First-principles data

Crystal  System  Method  Remark  ¹¹⁵In C_Q [MHz]  η (EFG)
amorphous InGaZnO4 (cooled at 270 K/ps)  In atom (with a share of the trapped electrons; neighbours O at 2.10, 2.11, 2.17 and 2.18 Å; nearest metal In at 2.86 Å; 2.38 Å from the defect) at an O vacancy holding one H (charge -1; as H on metal; the missing O was bonded to 2 In and 1 Ga; nearest metals In at 1.8 Å, Ga at 2.1 Å, In at 2.4 Å, In at 3.5 Å and Ga at 3.5 Å)  r2SCAN  such values missed their lab check, which had only other elements; a learned potential made the glass; it may ionize in a larger cell; metals trap two of the electrons, and in HSE06 such forms are almost never as stable as charge +1  179  0.32